We ran hybrid DFT (HSE06) on N occupying the oxygen site in amorphous 5:1:3 In-Ga-Zn oxide (remark: a learned potential made the glass; not checked against measurements, and a related check on crystals missed; a single hole may be bound too weakly) and found that its standard deviation over sites of the effective correlation energy U is 0.66 eV. When N_O in a-InGaZnO4 (cooling rate 270 K/ps) is calculated with DD-PBE0 (remark: a learned potential made the glass; not checked against measurements, and a related check on crystals missed; a single hole may be bound too weakly), the standard deviation over sites of the effective correlation energy U is 0.55 eV. We ran HSE06 (relaxed in HSE06) on interstitial O in amorphous In-Ga-Zn oxide (In:Ga:Zn = 3:2:1) (remark: a learned potential made the glass; not checked against measurements, and a related check on crystals missed) and found that its standard deviation over sites of the effective correlation energy U is 0.48 eV.